DFT results

HSE predicts that a Ga antisite on the N site in Mg2GaPN4 (space group Pmn21, #31) (site 4b at 0.22 0.81 0.09) (remark: further charges may be stable) has a transition level above valence band (+1/0) of 2.27 eV, a transition level below conduction band (+1/0) of 1.78 eV, a transition level above valence band (0/-1) of 2.95 eV, a transition level below conduction band (0/-1) of 1.10 eV, a transition level above valence band (-1/-2) of 3.87 eV and a transition level below conduction band (-1/-2) of 0.17 eV.
HSE predicts that a Sr2Ge3O8(1 0 0) slab (space group C2/m, #12) (Sr-terminated, with O beneath, from the bulk band edges) has an electron affinity of -1.26 eV.
r2SCAN+rVV10 with HSE06 band edges gives a substitutional N impurity at the Se site in Ag2SnTe2Se (space group Cmc21, #36) (in the growth that favours it most) a formation energy with Fermi level in mid gap of 2.79 eV.
HSE predicts that a substitutional Mg impurity at the Ga site in Ga5P3Se3 (space group Pmm2, #25) (site 2g at 0 0.34 0.01) (remark: further charges may be stable) has a transition level above valence band (+1/0) of 0.17 eV, a transition level below conduction band (+1/0) of 1.42 eV, a transition level above valence band (0/-1) of 0.42 eV and a transition level below conduction band (0/-1) of 1.17 eV.